According to DFT (r2SCAN), an O atom (bonded to 2 In and 1 Zn at 1.94 to 2.09 Å) in amorphous InGaZnO4 of low density (4.75 g/cm³) (defect-free, quenched sample 5) (remark: such values missed their lab check; a learned potential made the glass) has a ¹⁷O quadrupolar coupling constant C_Q of 4.09 MHz and an electric field gradient asymmetry parameter of 0.78.
At the DFT (r2SCAN) level, an O atom (bonded to 1 Ga and 2 Zn; 2.83 Å from the defect) at an O vacancy holding two H (charge 0; as two H on metals; the missing O was bonded to 1 In and 3 Zn; nearest metals Zn at 1.9 Å, Zn at 2.1 Å, Zn at 2.3 Å, In at 2.6 Å and Zn at 3.1 Å) in amorphous In-Ga-Zn-O (In:Ga:Zn = 1:1:4) (remark: such values missed their lab check; a learned potential made the glass) shows a ¹⁷O quadrupolar coupling constant C_Q of 4.00 MHz and an electric field gradient asymmetry parameter of 0.78.
At the DFT (r2SCAN) level, an O atom (bonded to 1 Ga and 3 Zn at 1.94 to 2.07 Å) in amorphous In-Ga-Zn-O (In:Ga:Zn = 2:1:2) (non-defective cell, melt-quench realization 3) (remark: such values missed their lab check; a learned potential made the glass) shows a ¹⁷O quadrupolar coupling constant C_Q of -1.68 MHz and an electric field gradient asymmetry parameter of 0.54.
According to HSE06 on r2SCAN geometries, an O atom (bonded to 1 In, 1 Ga and 1 Zn at 1.85 to 2.07 Å) in amorphous In-Ga-Zn-O (In:Ga:Zn = 2:3:1) (non-defective cell, melt-quench realization 2) (remark: such values missed their lab check; a learned potential made the glass) has a ¹⁷O quadrupolar coupling constant C_Q of 6.71 MHz.